Calculated properties

We ran DFT (PBE) on monoclinic AgHgF$_{7}$ (C2/c) and found that its magnetic moment per atom is 0.0 Bohr magnetons per atom.
We ran r2SCAN meta-GGA on hexagonal Y$_{3}$Ni$_{2}$CuGa$_{3}$ (P$\bar{6}$2m) and found that its magnetic moment per atom is 0.0 Bohr magnetons per atom.
When monoclinic CaZrF$_{6}$ (calcium hexafluorozirconate) (P2$_{1}$/m) is calculated with r2SCAN meta-GGA, the magnetic moment per atom is 0.0 Bohr magnetons per atom.
We ran r²SCAN+U on FeVO(PO4) (C2/c) and found that its magnetic moment per atom is 0.2 Bohr magnetons per atom.
We ran DFT (PBE) on Rb4ZnO3 (Cc) and found that its magnetic moment per atom is 0.0 Bohr magnetons per atom.
We ran r2SCAN meta-GGA on hexagonal CaRu$_{2}$Zn$_{3}$ (P6/mmm) and found that its magnetic moment per atom is 0.0 Bohr magnetons per atom.
We ran r²SCAN+rVV10 on hexagonal V$_{2}$NiSb$_{2}$ (P$\bar{6}$m2) and found that its magnetic moment per atom is 0.0 Bohr magnetons per atom.
We ran optB86b-vdW on tetragonal TlCaF$_{5}$ (P4/mmm) and found that its magnetic moment per atom is 0.0 Bohr magnetons per atom.